crystal & symmetry & case & theory & remark & surface energy [J/m2] & measured \\
\hline
FeNi2 & I4/mmm & (100) surface, 3.8 Å film & PET-OMat-S (machine-learned potential) & - & 2.45 & - \\
LiAuSn2 & P-3m1, No. 164 & (10-10) surface, 3.8 Å film & rev-vdW-DF2 & doubtful: it includes the strain energy of another functional's geometry & 0.68 & - \\
GaAlN2 & P3m1 & (11-20) surface, 7.9 Å film & DFT (LDA) & doubtful: it includes the strain energy of another functional's geometry & 2.36 & - \\
Ni (nickel) & - & (001) surface, 5.2 Å film & CHGNet 0.3.0 (machine-learned potential) & - & 2.02 & Ni (Fm-3m): mean surface energy = 1.81 J/m² (at the melting point) \\
CoAuSi2 & Pmn21, No. 31 & (100) surface, 7.0 Å film & PET-OMat-S (machine-learned potential) & - & 1.22 & - \\
GeSiO4 & P21/c, No. 14 & (001) surface, 4.7 Å film & RPBE & doubtful: it includes the strain energy of another functional's geometry & 1.11 & - \\
LaNi2SiGe & I4mm, No. 107 & (110) surface, 6.2 Å film & DFT-PBEsol & - & 1.55 & - \\
HFeSe2 & Pnma & (100) surface, 6.0 Å film & DFT-PBE & doubtful: it includes the strain energy of another functional's geometry & 0.30 & - \\
CdTe (cadmium telluride) & - & (110) surface, 9.2 Å film & DFT-PBEsol & - & 0.27 & - \\
CdGeN2 & P3m1 & (11-20) surface, 9.8 Å film & PW91 & doubtful: it includes the strain energy of another functional's geometry & 0.51 & - \\
Si2N2O (disilicon dinitride oxide) & Cmc21, No. 36 & (110) surface, 18.8 Å film & PET-OMAD-S (machine-learned potential) & - & 1.92 & - \\
Cu2InAl3 & Fmm2, No. 42 & (110) surface, 8.6 Å film & DFT-PBEsol & - & 1.06 & - \\
RuCu & R-3m, No. 166 & (10-10) surface, 6.0 Å film & DFT-PBEsol & - & 2.48 & - \\
CsI (cesium iodide) & Fm-3m, No. 225 & (110) surface, 8.1 Å film & DFT-PBEsol & - & 0.16 & - \\
Hf2SiSn & P21/m, No. 11 & (010) surface, 3.9 Å film & PET-MAD-S 1.6 (machine-learned potential) & - & 1.51 & - \\
GeSc2SeTe3 & Imm2 & (100) surface, 5.7 Å film & DFT-PBEsol & - & 0.23 & - \\
Co2Pd & Immm, No. 71 & (100) surface, 3.9 Å film & SevenNet-0 (machine-learned potential) & - & 2.19 & - \\
rutile tin dioxide & - & (001) surface, 8.0 Å film & DFT (r2SCAN) & - & 2.24 & - \\
6R-calcium digermanide & R-3m, No. 166 & (11-20) surface, 8.0 Å film & LAK & doubtful: it includes the strain energy of another functional's geometry & 0.83 & - \\
GaN (gallium nitride) & - & (10-10) surface, 8.4 Å film & DFT (LDA) & doubtful: it includes the strain energy of another functional's geometry & 1.96 & - \\
InSn & Cmme, No. 67 & (010) surface, 9.3 Å film & DFT-PBE & - & 0.36 & - \\
HgZnSeTe & R3m, No. 160 & (11-20) surface, 6.6 Å film & DFT (r2SCAN) & doubtful: it includes the strain energy of another functional's geometry & 0.18 & - \\
TiTaSi2 & R-3m, No. 166 & (11-20) surface, 7.2 Å film & DFT-PBE & - & 1.80 & - \\
C54-titanium disilicide & - & (001) surface, 4.2 Å film & DFT-PBEsol & - & 2.06 & - \\
CoTa2O6 & P42/mnm & (001) surface, 18.0 Å film & DFT (r2SCAN) & - & 2.42 & - \\
PbSiGe2 & P3m1, No. 156 & (11-20) surface, 4.2 Å film & DFT-PBEsol & - & 0.65 & - \\
BaLi2GeS4 & I-42m, No. 121 & (100) surface, 16.7 Å film & DFT (r2SCAN) & - & 0.50 & - \\
chalcopyrite silver aluminium sulfide & - & (110) surface, 4.0 Å film & DFT-PBEsol & - & 0.45 & - \\
β-copper mercury iodide & - & (101) surface, 5.6 Å film & DFT-PBE & - & 0.06 & - \\
MoAs2 (molybdenum diarsenide) & C2/m, No. 12 & (100) surface, 11.8 Å film & DFT (r2SCAN) & - & 1.19 & - \\
alpha-GeTe & R3m & (11-20) surface, 10.4 Å film & BLYP & doubtful: it includes the strain energy of another functional's geometry & 0.05 & - \\
MoAlSi & P3212, No. 153 & (0001) surface, 11.0 Å film & DFT (LDA) & doubtful: it includes the strain energy of another functional's geometry & 2.41 & - \\